According to r²SCAN+rVV10, a 3-atom Mo cluster on Si(110), with one H on each top Si atom (lowest form found, including any reaction with the surface) (remark: this method missed its lab check; it reacts with the surface, and a lower structure may well be missing) has an energy gain per atom on clustering of isolated adatoms (positive if clustering is favorable) of 0.77 eV, a formation energy per atom relative to the bulk metal of 2.27 eV and a binding energy per atom relative to free atoms (positive = bound) of 3.72 eV.
At the rev-vdW-DF2 level, the Mo_3 cluster on α-cristobalite SiO₂(101) with 4.9 Si-CH₃ groups per nm² (most stable configuration found, no reaction with the surface) (remark: the same calculation in r2SCAN+rVV10 missed its lab check; rests on an intact structure that is metastable against reacting with the surface) shows an energy gain per atom on clustering of isolated adatoms (positive if clustering is favorable) of 2.35 eV, an energy to remove one atom from the cluster as an isolated adatom of 2.68 eV, a formation energy per atom relative to the bulk metal of 4.18 eV and a binding energy per atom relative to free atoms (positive = bound) of 2.58 eV.
At the r²SCAN+rVV10 level, a 4-atom Al cluster on monolayer 1T-PtSe2 (lowest form found, unreacted with the surface) (remark: this method missed its lab check; rests on an intact structure that is metastable against reacting with the surface; the flat form isn't level) shows an energy gain per atom on clustering of isolated adatoms (positive if clustering is favorable) of 0.47 eV, an energy to remove one atom from the cluster as an isolated adatom of 0.88 eV, a formation energy per atom relative to the bulk metal of 1.25 eV, a binding energy per atom relative to free atoms (positive = bound) of 2.48 eV and an energy to split into supported clusters of 2 and 2 atoms of 1.50 eV.
At the rev-vdW-DF2 level, tungsten cluster (n = 5) on a monolayer MoS₂ support (most stable configuration found, no reaction with the surface) (remark: the same calculation in r2SCAN+rVV10 missed its lab check; rests on an intact structure that is metastable against reacting with the surface) shows an energy gain per atom on clustering of isolated adatoms (positive if clustering is favorable) of 3.19 eV, an energy to remove one atom from the cluster as an isolated adatom of 3.92 eV, a formation energy per atom relative to the bulk metal of 3.24 eV and a binding energy per atom relative to free atoms (positive = bound) of 5.49 eV.
At the RPBE level, a 6-atom Ti cluster on Ti(0001) (lowest form found, unreacted with the surface) (remark: the same calculation in r2SCAN+rVV10 missed its lab check; the slab's magnetism may be an artefact) shows an energy gain per atom on clustering of isolated adatoms (positive if clustering is favorable) of 0.38 eV, an energy to remove one atom from the cluster as an isolated adatom of 0.64 eV, a formation energy per atom relative to the bulk metal of 0.33 eV, a binding energy per atom relative to free atoms (positive = bound) of 4.49 eV, an energy to split into supported clusters of 4 and 2 atoms of 0.82 eV and an energy to split into supported clusters of 3 and 3 atoms of 0.31 eV.
According to PBEsol, manganese cluster (n = 3) on a monolayer WSe₂ support (most stable configuration found, no reaction with the surface) (remark: the same calculation in r2SCAN+rVV10 missed its lab check; the heaped form may be barely stable, or a saddle) has an energy gain per atom on clustering of isolated adatoms (positive if clustering is favorable) of 0.94 eV, an energy to remove one atom from the cluster as an isolated adatom of 1.87 eV and a binding energy per atom relative to free atoms (positive = bound) of 1.74 eV.
According to PBEsol, Ta3 cluster on W(110) (most stable configuration found, no reaction with the surface) (remark: the same calculation in r2SCAN+rVV10 missed its lab check) has an energy gain per atom on clustering of isolated adatoms (positive if clustering is favorable) of 0.45 eV, an energy to remove one atom from the cluster as an isolated adatom of 0.87 eV, a formation energy per atom relative to the bulk metal of 0.54 eV and a binding energy per atom relative to free atoms (positive = bound) of 8.39 eV.
According to PBEsol, a 2-atom Sb cluster on Cu(111) (lowest form found, unreacted with the surface) (remark: the same calculation in r2SCAN+rVV10 missed its lab check) has an energy gain per atom on clustering of isolated adatoms (positive if clustering is favorable) of 0.18 eV, an energy to remove one atom from the cluster as an isolated adatom of 0.36 eV and a binding energy per atom relative to free atoms (positive = bound) of 3.68 eV.
At the RPBE level, a 5-atom Ru cluster on TiN(111), with a full layer of O in the places of the next N, and H on one O in three (most stable configuration found, no reaction with the surface) (remark: the same calculation in r2SCAN+rVV10 missed its lab check; rests on an intact structure that is metastable against reacting with the surface; an idealized termination) shows an energy gain per atom on clustering of isolated adatoms (positive if clustering is favorable) of 2.30 eV, an energy to remove one atom from the cluster as an isolated adatom of 3.42 eV, a formation energy per atom relative to the bulk metal of 2.65 eV, a binding energy per atom relative to free atoms (positive = bound) of 3.32 eV and an energy to split into supported clusters of 3 and 2 atoms of 4.41 eV.
According to RPBE, Ni_4/ZrN(100) (clean surface) (most stable configuration found, no reaction with the surface) (remark: the same calculation in r2SCAN+rVV10 missed its lab check; the flat form isn't level) has an energy gain per atom on clustering of isolated adatoms (positive if clustering is favorable) of 0.57 eV, an energy to remove one atom from the cluster as an isolated adatom of 1.01 eV, a formation energy per atom relative to the bulk metal of 0.82 eV, a binding energy per atom relative to free atoms (positive = bound) of 3.32 eV and an energy to split into supported clusters of 2 and 2 atoms of 0.72 eV.
According to rev-vdW-DF2, Rh_5 cluster on the clean m-HfO₂(1̄11) surface (most stable configuration found, no reaction with the surface) (remark: the same calculation in r2SCAN+rVV10 missed its lab check; rests on an intact structure that is metastable against reacting with the surface) has an energy gain per atom on clustering of isolated adatoms (positive if clustering is favorable) of 1.32 eV and an energy to remove one atom from the cluster as an isolated adatom of 1.93 eV.
According to r²SCAN+rVV10, Ru_3/InP(110) (clean surface) (putative ground state, reactive adsorption included) (remark: this method missed its lab check; an atom lies within the surface; it reacts with the surface, and a lower structure may well be missing) has an energy gain per atom on clustering of isolated adatoms (positive if clustering is favorable) of 1.29 eV, a formation energy per atom relative to the bulk metal of 1.16 eV and a binding energy per atom relative to free atoms (positive = bound) of 5.51 eV.
At the rev-vdW-DF2 level, Sb_5/GaN(101̄0) (clean surface) (most stable configuration found, no reaction with the surface) (remark: the same calculation in r2SCAN+rVV10 missed its lab check; a larger cell may hold a lower, longer shape) shows an energy gain per atom on clustering of isolated adatoms (positive if clustering is favorable) of 1.02 eV, an energy to remove one atom from the cluster as an isolated adatom of 1.13 eV, a binding energy per atom relative to free atoms (positive = bound) of 3.46 eV and an energy to split into supported clusters of 3 and 2 atoms of 1.48 eV.
At the RPBE level, Rh5 cluster on Rh(111) (most stable configuration found, no reaction with the surface) (remark: the same calculation in r2SCAN+rVV10 missed its lab check; its magnetic state differs between methods) shows an energy gain per atom on clustering of isolated adatoms (positive if clustering is favorable) of 0.62 eV, an energy to remove one atom from the cluster as an isolated adatom of 0.96 eV, a formation energy per atom relative to the bulk metal of 0.72 eV, a binding energy per atom relative to free atoms (positive = bound) of 4.26 eV and an energy to split into supported clusters of 3 and 2 atoms of 1.16 eV.
According to r²SCAN+rVV10, a 3-atom Cu cluster on β-Si3N4(0001) with 6.0 Si-H and 6.0 NH per nm² (most stable configuration found, no reaction with the surface) (remark: this method missed its lab check; rests on an intact structure that is metastable against reacting with the surface) has an energy gain per atom on clustering of isolated adatoms (positive if clustering is favorable) of 1.05 eV, an energy to remove one atom from the cluster as an isolated adatom of 1.08 eV, a formation energy per atom relative to the bulk metal of 2.19 eV and a binding energy per atom relative to free atoms (positive = bound) of 1.94 eV.
According to PBEsol, a 3-atom W cluster on a single sheet of h-BN (most stable configuration found, no reaction with the surface) (remark: the same calculation in r2SCAN+rVV10 missed its lab check; a cluster changed between flat and heaped in this method) has an energy gain per atom on clustering of isolated adatoms (positive if clustering is favorable) of 3.93 eV, an energy to remove one atom from the cluster as an isolated adatom of 6.27 eV, a formation energy per atom relative to the bulk metal of 4.90 eV and a binding energy per atom relative to free atoms (positive = bound) of 4.25 eV.
At the rev-vdW-DF2 level, the Ir_3 cluster on H-terminated Si₀.₅Ge₀.₅(100)-(2×1) (one H per dimer atom) (putative ground state, reactive adsorption included) (remark: the same calculation in r2SCAN+rVV10 missed its lab check; may include a change of the surface itself; it reacts with the surface, and a lower structure may well be missing) shows an energy gain per atom on clustering of isolated adatoms (positive if clustering is favorable) of 1.08 eV, a formation energy per atom relative to the bulk metal of 0.83 eV and a binding energy per atom relative to free atoms (positive = bound) of 6.88 eV.
At the PBEsol level, a 2-atom Ag cluster on hydroxylated α-Al2O3(0001), with 15.3 bridging OH per nm² (lowest form found, unreacted with the surface) (remark: the same calculation in r2SCAN+rVV10 missed its lab check) shows an energy gain per atom on clustering of isolated adatoms (positive if clustering is favorable) of 0.96 eV, an energy to remove one atom from the cluster as an isolated adatom of 1.92 eV, a formation energy per atom relative to the bulk metal of 1.68 eV and a binding energy per atom relative to free atoms (positive = bound) of 1.41 eV.
At the r²SCAN+rVV10 level, a 2-atom Ag cluster on bare TiC(100) (lowest form found, unreacted with the surface) (remark: this method missed its lab check) shows an energy gain per atom on clustering of isolated adatoms (positive if clustering is favorable) of 0.25 eV, an energy to remove one atom from the cluster as an isolated adatom of 0.50 eV, a formation energy per atom relative to the bulk metal of 1.10 eV and a binding energy per atom relative to free atoms (positive = bound) of 2.07 eV.
At the PBEsol level, silver cluster (n = 3) on a monolayer WS₂ support (most stable configuration found, no reaction with the surface) (remark: the same calculation in r2SCAN+rVV10 missed its lab check) shows an energy gain per atom on clustering of isolated adatoms (positive if clustering is favorable) of 0.80 eV, an energy to remove one atom from the cluster as an isolated adatom of 1.15 eV, a formation energy per atom relative to the bulk metal of 1.62 eV and a binding energy per atom relative to free atoms (positive = bound) of 1.47 eV.
According to PBEsol, a 2-atom Mo cluster on bare cubic TaN(100), distorted (lowest form found, unreacted with the surface) (remark: the same calculation in r2SCAN+rVV10 missed its lab check; rests on an intact structure that is metastable against reacting with the surface; a soft, vacancy-free slab, unlike the real crystal) has an energy gain per atom on clustering of isolated adatoms (positive if clustering is favorable) of 0.89 eV, an energy to remove one atom from the cluster as an isolated adatom of 1.78 eV, a formation energy per atom relative to the bulk metal of 2.33 eV and a binding energy per atom relative to free atoms (positive = bound) of 4.79 eV.
At the RPBE level, a 3-atom Au cluster on bare WC(0001), ending in W (lowest form found, unreacted with the surface) (remark: the same calculation in r2SCAN+rVV10 missed its lab check) shows an energy gain per atom on clustering of isolated adatoms (positive if clustering is favorable) of -0.06 eV, an energy to remove one atom from the cluster as an isolated adatom of -0.05 eV, a formation energy per atom relative to the bulk metal of -0.52 eV and a binding energy per atom relative to free atoms (positive = bound) of 2.98 eV.
According to PBEsol, a cluster of 3 aluminum atoms on the ruthenium (0001) surface with a quarter monolayer of oxygen ordered (2×2) in hcp hollow sites (most stable configuration found, no reaction with the surface) (remark: the same calculation in r2SCAN+rVV10 missed its lab check; rests on an intact structure that is metastable against reacting with the surface) has an energy gain per atom on clustering of isolated adatoms (positive if clustering is favorable) of 0.13 eV, an energy to remove one atom from the cluster as an isolated adatom of 0.31 eV, a formation energy per atom relative to the bulk metal of -0.42 eV and a binding energy per atom relative to free atoms (positive = bound) of 4.23 eV.
According to rev-vdW-DF2, Ag_2/AlN(101̄0) (clean surface) (most stable configuration found, no reaction with the surface) (remark: the same calculation in r2SCAN+rVV10 missed its lab check) has an energy gain per atom on clustering of isolated adatoms (positive if clustering is favorable) of 0.61 eV, an energy to remove one atom from the cluster as an isolated adatom of 1.23 eV, a formation energy per atom relative to the bulk metal of 0.71 eV and a binding energy per atom relative to free atoms (positive = bound) of 2.05 eV.
At the PBEsol level, a 4-atom Ag cluster on Al(111) (lowest form found, unreacted with the surface) (remark: the same calculation in r2SCAN+rVV10 missed its lab check) shows an energy gain per atom on clustering of isolated adatoms (positive if clustering is favorable) of 0.29 eV, an energy to remove one atom from the cluster as an isolated adatom of 0.39 eV, a formation energy per atom relative to the bulk metal of 0.29 eV, a binding energy per atom relative to free atoms (positive = bound) of 2.79 eV and an energy to split into supported clusters of 2 and 2 atoms of 0.55 eV.
At the HSE06+D3(BJ)//r²SCAN+rVV10 level, Cu_6 cluster on the clean m-ZrO₂(1̄11) surface (most stable configuration found, no reaction with the surface) (remark: the same calculation in r2SCAN+rVV10 missed its lab check) shows an energy gain per atom on clustering of isolated adatoms (positive if clustering is favorable) of 1.19 eV, a binding energy per atom relative to free atoms (positive = bound) of 2.46 eV and an energy to split into supported clusters of 4 and 2 atoms of 1.41 eV.
At the PBEsol level, a 4-atom Ti cluster on bare TaC(100) (lowest form found, unreacted with the surface) (remark: the same calculation in r2SCAN+rVV10 missed its lab check; its magnetic state differs between methods) shows an energy gain per atom on clustering of isolated adatoms (positive if clustering is favorable) of 1.03 eV, an energy to remove one atom from the cluster as an isolated adatom of 1.99 eV, a formation energy per atom relative to the bulk metal of 0.47 eV, a binding energy per atom relative to free atoms (positive = bound) of 5.35 eV and an energy to split into supported clusters of 2 and 2 atoms of 1.87 eV.
At the r²SCAN+rVV10 level, a 4-atom Ir cluster on clean beta-phase Mo₂N(001) (most stable configuration found, no reaction with the surface) (remark: this method missed its lab check; rests on an intact structure that is metastable against reacting with the surface; the slab's magnetism may be an artefact) shows an energy gain per atom on clustering of isolated adatoms (positive if clustering is favorable) of 0.13 eV, an energy to remove one atom from the cluster as an isolated adatom of 0.46 eV, a formation energy per atom relative to the bulk metal of 1.04 eV, a binding energy per atom relative to free atoms (positive = bound) of 6.54 eV and an energy to split into supported clusters of 2 and 2 atoms of 1.90 eV.
According to rev-vdW-DF2, Ag_3/Ge(100)-p(2×2), clean, asymmetric dimers (most stable configuration found, no reaction with the surface) (remark: the same calculation in r2SCAN+rVV10 missed its lab check; may include a change of the surface itself) has an energy gain per atom on clustering of isolated adatoms (positive if clustering is favorable) of 0.38 eV, a formation energy per atom relative to the bulk metal of 0.46 eV and a binding energy per atom relative to free atoms (positive = bound) of 2.30 eV.
According to RPBE, Ag6 cluster on Ta(110) (most stable configuration found, no reaction with the surface) (remark: the same calculation in r2SCAN+rVV10 missed its lab check) has an energy gain per atom on clustering of isolated adatoms (positive if clustering is favorable) of -0.08 eV, an energy to remove one atom from the cluster as an isolated adatom of -0.27 eV, a formation energy per atom relative to the bulk metal of -0.50 eV, a binding energy per atom relative to free atoms (positive = bound) of 2.52 eV, an energy to split into supported clusters of 4 and 2 atoms of -0.25 eV and an energy to split into supported clusters of 3 and 3 atoms of -0.25 eV.
At the r²SCAN+rVV10 level, a 3-atom Ru cluster on monolayer MoSe2 (lowest form found, unreacted with the surface) (remark: this method missed its lab check) shows an energy gain per atom on clustering of isolated adatoms (positive if clustering is favorable) of 0.77 eV, a formation energy per atom relative to the bulk metal of 3.44 eV and a binding energy per atom relative to free atoms (positive = bound) of 3.23 eV.